First-principles data

Formula; Symmetry; Method; Remark; Result
tetragonal Li5PSe; P4/mmm; GGA-PBEsol; without LO-TO splitting; highest optical phonon frequency at Γ 458 cm^-1
tetragonal TaRh2Ga; I4/mmm; HISS; -; calculated bandgap 0.00 eV